Computed values

Compound; System; Functional; Remark; E_seg,FS (interstitial site in bulk NiAl, solute on the NiAl fracture surface, negative if favourable) [eV]
interstitial F at the coincidence interface of NiAl(110) with N-terminated wurtzite AlN(0001̄); one impurity atom per 0.93 nm², near-coincidence match of 8:11 surface cells, in-plane rotation 12.4°, misfit accommodated by straining AlN 3.7% and -2.7%; DFT-r2SCAN; "not checked against measurements; an idealized interface, with no sites tried inside the AlN; a lower, rearranged form on a fracture surface isn't counted; the conductor would break within itself first"; -5.16